Simulation summary

Q: What does r²SCAN+rVV10 give for a free-standing (001) film of 6 cation layers cut from tetragonal (P42/nmc) HfO2 (indexed on a 3.6 × 3.6 × 5.2 Å cell, at +3% biaxial strain, bare, held to its symmetry) (remark: not checked against measurements; keeps its phase only while its symmetry is held)?
A: The longitudinal surface stress along the 5.19 Å edge of the surface cell (negative if compressive) is 0.76 N/m, the in-plane surface stress normal to the 5.19 Å lattice vector (positive = tensile) is 0.76 N/m and the surface shear stress magnitude along the 5.19 Å cell vector is 6.49 N/m.

Task: estimate the r²SCAN on rescaled PBEsol geometries result for cleavage fracture on a (0001) plane decorated with Zr_Co substitutional defects in Co (P6₃/mmc) (4.78 Zr atoms/nm² (1 per 4 primitive surface cells), charge-neutral supercell, cleaved between atomic layers 1.98 Å apart) (remark: not checked against measurements).
Answer: relaxed work of separation W_sep (both surfaces combined) 3.49 J/m^2

Q: What does optB88-vdW//r²SCAN+rVV10 give for (cyclopentadienyl)tris(dimethylamido)hafnium adsorbed on a full inhibitor layer of 1,2,4-triazole (bound by triazole → C2H2N3* + ½ H2; 5.4 per nm²) on clean Cu(111) (surface cell area 1.48 nm²) (remark: not checked against measurements)?
A: The non-dissociative adsorption energy (negative if bound) is -1.56 eV.

Task: estimate the PBEsol result for (Y, Al) co-substituted perovskite SrTiO₃ (2 Y on Sr sites and 2 Al on Ti sites per 8 formula units) (1 SQS cell, unstressed, sp. gr. P1, apc ≤ bpc ≤ cpc, monodomain, 0 K, const. strain) (remark: the same calculation in r2SCAN+rVV10 missed its lab check; the cell is polar, so this may be a frozen ferroelectric's response; omits the quantum motion that keeps real SrTiO3 non-polar).
Answer: average static permittivity ⟨εs⟩ 83.4, static dielectric constant along a 102, static dielectric tensor component εbb 78.0 and static dielectric tensor component εcc 69.8

Q: What does PBEsol on HSE06 geometries give for Cl on O's site in monoclinic ZrO2 (P21/c) (charge +2, spin 1/2, on the O site with 3 Zr at a mean 2.09 Å, about C1 symmetry, nucleus: Zr with 7 O at 2.06 to 2.30 Å and 1 Cl at 2.95 Å, 2.19 Å from the atom with the most spin) (remark: this charge is never the stable one)?
A: The quadrupolar coupling constant of ⁹¹Zr is -30.1 MHz and the net unpaired spin inside the atomic Voronoi polyhedron is -0.007 electrons.

Q: What does ωB97X-D3(BJ) give for gaseous ScOCl⁺ (doublet, cation of: chlorooxoscandium)?
A: The zero-point vibrational energy (ZPVE) is 0.086 eV.

Q: What does LAK on r²SCAN geometries give for an O atom (bonded to 3 Ga and 1 Zn; to 3 Ga without the defect; 2.61 Å from the defect) at an O vacancy holding one H (charge +1; as H on metal; the missing O was bonded to 2 Ga and 1 Zn; nearest metals Ga at 1.8 Å, Zn at 2.0 Å, Ga at 2.5 Å, Zn at 3.1 Å and Ga at 3.3 Å) in amorphous Ga-Zn oxide (Ga:Zn = 2:1) (remark: such values missed their lab check; a learned potential made the glass)?
A: The ¹⁷O quadrupole coupling constant (C_Q) is 3.09 MHz.

Task: estimate the r²SCAN-D4//ωB97X-D3(BJ) result for gaseous SnCl2(NH3) (name: amminedichlorotin) (remark: not checked against measurements).
Answer: vertical ionization energy 9.00 eV, first adiabatic ionization energy 8.62 eV, adiabatic electron affinity (anion is a weakly bound complex of fragments) 0.99 eV and VDE of the anion (dissociated into weakly bound fragments) 2.00 eV

Task: estimate the r²SCAN+rVV10 result for tetragonal (P42/nmc) ZrO2 with Al on 6.25% of the cation sites, Ce on 3.12% of the cation sites and compensating vacancies on 1.56% of the O sites (stress-free, one quasi-random Zr29Al2CeO63 cell) (remark: not checked against measurements).
Answer: calculated band gap (counting any defect levels) 2.4 eV

Q: What does r²SCAN give for a stack of monoclinic HfO2(001) between Ti3AlC(001) electrodes (at interface 2) (remark: one small model of the interface; the same calculation in HSE06 failed its lab check on electron barriers)?
A: The valence band offset between the electrode Fermi level and the oxide VBM is 4.01 eV.

Task: estimate the r²SCAN+rVV10 result for a substrate-free Hf₀.₅Zr₀.₅O₂ film 6 cation layers thick, cut parallel to the (001) plane of the tetragonal P42/nmc crystal (clean slab, Hf and Zr on alternating planes, indexed to a 3.6 × 3.6 × 5.2 Å bulk cell) (remark: not checked against measurements; the k-mesh can miss a band edge).
Answer: mean electron affinity χ of the two faces, referenced to the bulk conduction band minimum 3.41 eV

Q: What does HSE06 give for Zn on Al's site next to interstitial H in wurtzite AlN (P63mc) (in its lowest form at each charge) (remark: not checked against measurements)?
A: The ΔE^f (q = 0, hydrostatic, ΔV/V0 = -1.5%) is 167 meV, the ΔE^f (q = 0, hydrostatic, ΔV/V0 = +1.5%) is -164 meV, the change in defect formation energy at -2% biaxial strain in the (001) plane for charge state 0 is 230 meV, the change in defect formation energy at +2% biaxial strain in the (001) plane for charge state 0 is -227 meV, the formation enthalpy change of the defect in charge state 0 with uniaxial loading along [100] to -1% strain, preferred orientation is 39 meV and the formation enthalpy change of the defect in charge state 0 with uniaxial loading along [100] to +1% strain, preferred orientation is -42 meV.

Task: estimate the transition-state theory on r²SCAN+rVV10 (no better than guessing on published processes) result for the initial uptake of methoxo(methyl)bis(methylcyclopentadienyl)hafnium after the inhibitor butanethiol (100 Pa; a layer with a one-molecule gap in each cell wherever it stays) on bare Cu(111) surface relative to amorphous HfO₂ with 6.7 OH nm⁻² (gas-phase precursor at a pressure of 10 Pa) (remark: this method missed its lab check on sticking probabilities; first steps on ideal surfaces, not a film's selectivity; one patch of a glass that a learned potential made; this approach missed its lab check on selectivity; uptake on Cu(111) is rough; uptake on HfO2 may be too low).
Answer: log10 of the ratio of the uptake rate on Cu(111) to that on HfO₂ at 150 °C -33.1 and log10 of the ratio of the uptake rate on Cu(111) to that on HfO₂ at 250 °C -27.9

Q: What does harmonic transition-state theory on optB88-vdW//rev-vdW-DF2 give for the surface reaction C₂H₂* → CHC* + H* on the Si-terminated IrSi(011) surface (axes b < a < c) (remark: the same calculation in rev-vdW-DF2 missed its lab check on barriers)?
A: The log10(kf/s⁻¹) at 200 °C is 1.4, the log10(kf/s⁻¹) at 300 °C is 3.6, the log10(kf/s⁻¹) at 400 °C is 5.1, the log10 of the backward rate constant in site⁻¹ s⁻¹ at 300 °C and unit coverages is 8.6 and the log10 of the reactive sticking coefficient at 300 °C is 0.0.

Q: What does ωB97M-V on a saddle from the learned potential OrbMol-v2 give for the gas-phase ligand exchange Cu(P(CH3)3)Cp + AlH3 → CuH(P(CH3)3) + AlH2Cp (remark: not checked against measurements; DFT didn't confirm this saddle)?
A: The ΔEel(separated reactants → TS) for step 1 of 2 on the singlet potential energy surface is -64.2 kJ/mol.

Q: What does r²SCAN+rVV10 give for a single Ti atom on unsupported graphene with a 5-7-7-5 Stone-Wales defect (as adsorbed) (remark: this method missed its lab check)?
A: The magnitude of z relative to the sheet midplane is 1.43 Å.

Task: estimate the CCSD(T)//ωB97X-D3(BJ) result for the gas-phase DEA reaction MoOF₃ + e⁻ → MoF₃ + O⁻ (remark: not checked against measurements; some of this molecule's thresholds have a large triples correction).
Answer: thermochemical threshold at 0 K 4.67 eV

Q: What does r²SCAN give for a stack of amorphous HfO2 between W(110) electrodes with 6.2 more O per nm² (interface 1) (remark: one small model of the interface; the same calculation in HSE06 failed its lab check)?
A: The oxide conduction band minimum relative to the Fermi level is 1.08 eV.

Q: What does DD-PBE0 + transition-state theory with r²SCAN prefactors give for missing oxygen atom in amorphous In-Ga oxide with an In-to-Ga atomic ratio of 1:2 (independent structural model 1 with 180 atoms) (remark: a learned potential made the glass; not checked against measurements; a lower path may be missing)?
A: The log10 of the defect diffusion coefficient in cm²/s for charge state +2 at 100 °C is -18.9, the log10 of the defect diffusion coefficient in cm²/s for charge state +2 at 200 °C is -14.8, the log10 of the defect diffusion coefficient in cm²/s for charge state +2 at 300 °C is -12.2 and the log10 of the defect diffusion coefficient in cm²/s for charge state +2 at 400 °C is -10.4.

Q: What does rev-vdW-DF2 give for HCO/Al₃Ti(110) (Al-terminated) (remark: this method missed its lab check)?
A: The E_form (ref. CH₄(g), H₂O(g), H₂(g)) is 1.36 eV.

Q: What does r²SCAN+rVV10 give for rutile-structured TiO₂ with 2 zinc substituted for titanium and 2 missing oxygen atoms per 8 formula units (lowest-energy arrangement identified, zero stress, space group P1, ideal rutile cell setting with a ≤ b) (remark: not checked against measurements; the rutile cell is probably only metastable; the cell is polar, so this may be a frozen ferroelectric's response; undoped rutile TiO2 comes out much too soft; includes local shifts around the defects)?
A: The ionic polarization calculated from formal charges is 19.2 μC/cm2.

Task: estimate the LAK on r²SCAN geometries result for a Zn atom (bonded to 4 O; 3.60 Å from the defect) at an O vacancy holding two H (charge 0; as two H on metals; the missing O was bonded to 2 Ga and 1 Zn; nearest metals Ga at 1.7 Å, Zn at 2.0 Å, Ga at 2.0 Å, Ga at 3.1 Å and In at 3.4 Å) in a-In–Ga–Zn–O with cation ratio In:Ga:Zn = 1:3:2 (remark: such values missed their lab check; a learned potential made the glass).
Answer: zinc-67 quadrupolar coupling C_Q 24.6 MHz

Q: What does r²SCAN give for an O vacancy near the interface of the (001) face of monoclinic HfO₂ on amorphous SiO₂ (2.5 Å into the monoclinic HfO2 from interface 1, total charge 0, reaction: among the atoms of the O vacancy + H2, a step that breaks Hf-H and forms Hf-H and Hf-H) (remark: one path at one site in one model; the start was held apart, and is no minimum; the path dips below its end; the products have a lower arrangement; not checked against measurements)?
A: The total-energy change from initial to final state is -0.95 eV.

Task: estimate the ωB97X-D3(BJ) result for gaseous Si(OH)(OEt)2⁻ (singlet, anion of: diethoxo(hydroxo)silicon).
Answer: zero-point vibrational energy (ZPVE) 4.219 eV